Computed values

At the r2SCANh level, bismuth arsenide [R3m] shows a calculated minimum direct energy gap of 0.58 eV, a mass per unit volume of 8.22 g/cc and an energy above the lowest-energy combination of other phases of -16 meV per atom.
According to HSE06, Sr2Ag2ZrS5 [C2/m] has a calculated minimum direct energy gap of 1.47 eV.
According to HSE06, SrCaLaBiO6 [Pc] has a calculated minimum direct energy gap of 4.13 eV and a calculated Eg^SOC of 3.94 eV.
When Cs2MoO4 (Pnma) is measured, the density is 4.36 g/cm³ (orthorhombic, ceramic, 298 K, theoretical density from X-ray lattice parameters, powder XRD). At the HSE06 level, alpha-cesium orthomolybdate shows a calculated minimum direct energy gap of 6.30 eV, a calculated Eg^SOC of 6.30 eV, a mass per unit volume of 4.19 g/cc and an energy above the lowest-energy combination of other phases of -184 meV per atom.
At the HSE06 level, BaTiTeO6 [P312] shows a calculated minimum direct energy gap of 4.16 eV.
In experiments on SnSe (Pnma), the smallest direct gap is 1.2 eV (orthorhombic, 300 K) and the band gap is 0.9 eV (approximate). At the HSE06 level, alpha-stannous selenide [Pnma] shows a calculated minimum direct energy gap of 1.30 eV and a calculated Eg^SOC of 1.01 eV.
At the HSE06 level, Ca2Cu2HfS5 [C2/m] shows a calculated minimum direct energy gap of 1.79 eV, a mass per unit volume of 4.19 g/cc and an energy above the lowest-energy combination of other phases of 86 meV per atom.
According to HSE06, CsCdP [P63/mmc] has a calculated minimum direct energy gap of 0.98 eV and a calculated Eg^SOC of 0.96 eV.